First-principles data

We ran r²SCAN+rVV10 on the reaction O-H* + PCl3 → O-PCl2* + HCl on dehydrated surface of amorphous SiO2 bearing strained, exposed Si centers and 1.4 free OH groups per square nanometer (simulation cell cross-section 1.45 nm²) (remark: one patch of a glass that a learned potential made; the slab has a lower form) and found that its length of the new P-O bond in the product is 1.60 Å.